Calculated properties

HSE06-D3(BJ)//r²SCAN+rVV10 gives the ligand transfer F* + SiCl2(CH3)2 → Cl* + SiFCl(CH3)2, which hands Cl to a top Al atom (originally bonded to 3 O and 3 F) on fluorinated α-Al2O3(0001) with 15.3×10¹⁴ F/cm² (1.37 nm² cell) (remark: not checked against measurements; a surface atom is also pulled from its site; the product has a lower form) a reaction energy (from the separated reactants to the separated products) of 2.75 eV and a desorption energy of the gaseous product of 1.31 eV.
PBEsol on r²SCAN geometries predicts that tin incorporated on the nickel sublattice (SnNi) in NiSi (space group No. 62) (remark: not checked against measurements) has a solution energy (against bulk Sn and bulk Ni) of 4.37 eV.
r²SCAN + Kubo-Greenwood on PBEsol geometries gives amorphous Al2Ca (melt-quenched, atoms at rest) (remark: this method missed its lab check on glasses; a learned potential made the glass) a residual resistivity of 188 μΩ cm.
LAK on r²SCAN geometries gives GaAs (F-43m) at a substitutional Si doping level of 8.1×10²⁰ cm⁻³ (As-site dopant fraction x = 3.7%) (periodic array of neutral dopants, at the undoped r2SCAN lattice, no spin-orbit coupling) (remark: the same calculation in HSE06 missed its lab check) a rise of the absorption edge of 0.399 eV, an optical effective mass of the holes of 0.431 m_e and a unscreened plasma energy of 1.61 eV.
PBEsol ΔSCF on r²SCAN+rVV10 geometries predicts that a surface Si atom (bonded to 3 Si, and to F of the adsorbate; 0.3 Å below the adsorbate-free surface's top heavy atom; one of 2 alike) beside reacted octafluorocyclobutane (split into C4F6 (with no bond to the surface) and 2 × F (on Si)) on clean Si(100)-p(2×2) with buckled dimers (coverage 0.85 per nm²) (remark: its lab check passed, but had no case like this; other products may be lower) has a core-level Si 2p3/2 binding energy (from the vacuum level of the adsorbate-free surface, calibrated to one measured line) of 105.24 eV and a core-level Si 2p3/2 binding-energy shift (relative to the substrate's own line) of 0.90 eV.
HSE06//r²SCAN+rVV10 predicts that Ge(111), with one H on each top Ge atom, after replacing 4.8 H per nm² by I (1.25 nm² cell) (remark: r2SCAN+rVV10 missed its lab check on level shifts) has a highest occupied level of the slab (relative to vacuum) of -5.39 eV and a lowest unoccupied level of the slab (relative to vacuum) of -4.33 eV.
RPBE//r²SCAN+rVV10 predicts that F-covered Al(111) at a coverage of 7.3 F atoms/nm², starting from the clean surface (0.83 nm² cell) (remark: a rebuilt layer, which a real surface needn't reach; r2SCAN+rVV10 missed its lab check on level shifts) has a work function of 4.58 eV and a change in work function from the unmodified surface of 0.56 eV.
DFT (r2SCAN) predicts that an In atom (bonded to 4 O; to 5 O without the defect; 2.43 Å from the defect) at an O vacancy holding one H (charge +1; as H on metal; the missing O was bonded to 3 In; nearest metals In at 2.1 Å, In at 2.2 Å, In at 2.4 Å, In at 3.1 Å and In at 3.2 Å) in amorphous multicomponent oxide with In, Ga and Zn cations in a mole ratio of 4:2:3 (remark: not checked against measurements; a learned potential made the glass; without the cell's charged background, about 0.2 eV higher per unit of positive charge; with the core hole its sign may differ) has an initial-state In 1s binding-energy shift (relative to its element's mean in the defect-free film) of 0.30 eV and an initial-state In 1s binding-energy shift (relative to the same atom without the defect) of 0.42 eV.
DFT (r2SCAN) predicts that fluorine incorporated on the nitrogen sublattice (FN) in wurtzite InN (space group No. 186) (charge +2) has a distance from F to In (the 3 nearest In) of 2.41 Å, a stretching force constant between F and In (the 3 nearest In) of 0.3 eV/Å², a distance from F to In (the 4th nearest In) of 2.47 Å and a stretching force constant between F and In (the 4th nearest In) of -0.1 eV/Å².
scalar-relativistic r²SCAN gives an isolated pair of neutral Ge and Zr atoms (lowest electronic state found, spin-unrestricted) an expectation value of S² (0.7 Å apart) of 2.01, an expectation value of S² (0.8 Å apart) of 2.01, an expectation value of S² (0.9 Å apart) of 2.01, an expectation value of S² (1 Å apart) of 2.01, an expectation value of S² (1.1 Å apart) of 2.01 and an expectation value of S² (1.2 Å apart) of 2.01.
PBE0-D3(BJ)//ωB97X-D3(BJ) gives the gas-phase dissociative electron attachment e⁻ + RhCp(N2) → Rh(N2)⁻ + Cp (remark: not checked against measurements; a ground state's spin is unsure) a thermochemical threshold energy at 0 K of 2.24 eV.
DFT (r2SCAN) gives an O atom (bonded to 3 Zn; 3.93 Å from the defect) at interstitial H (charge -1; as a hydroxyl; nearest metals Zn at 2.4 Å, Zn at 2.4 Å, Zn at 2.6 Å, Zn at 2.6 Å and Zn at 3.3 Å) in amorphous Ga-Zn oxide (Ga:Zn = 1:5) (remark: such values missed their lab check; a learned potential made the glass; it may ionize in a larger cell; metals trap two of the electrons, and in HSE06 such forms are almost never as stable as charge +1; includes a lasting rearrangement of the glass) a quadrupole coupling C_Q of ¹⁷O of 4.23 MHz and a field-gradient asymmetry η of 0.58.